Compound & Symmetry & Case & Method & Surface energy [J/m²] \\
\hline
Mg5Se4S & Immm & (105) surface & r²SCAN & 0.40 \\
hexagonal Hf₃YN₄ & P6₃/mmc & (101̄6) face & r²SCAN & 2.04 \\